DFT results

Formula	Symmetry	Theory	Remark	ΔE<sub>f</sub> [eV per atom]	experiment
NbRh3	Pm-3m	DFT (PBEsol)	-	-0.55	-
NaP3	R-3m	DFT (PBEsol)	-	0.31	-
Cu<sub>2</sub>RhPt	No. 99	PET-MAD-S 1.6 (machine-learned potential)	-	-0.03	-
Zr<sub>3</sub>NbN<sub>4</sub>	No. 221	DFT (LDA)	doubtful: it includes the strain energy of another functional's geometry	-1.98	-
Ta2WRu	P4/mmm	DFT (LDA)	-	-0.29	-
Li<sub>3</sub>Cu	No. 221	DFT (r2SCAN)	doubtful: it includes the strain energy of another functional's geometry	0.08	-
AgIn	No. 156	PET-OMat-S (machine-learned potential)	-	0.03	-
B2 CoAl	Pm-3m	PET-OMat-S (machine-learned potential)	-	-0.61	formation enthalpy = -26.4 kcal/mol (CsCl type)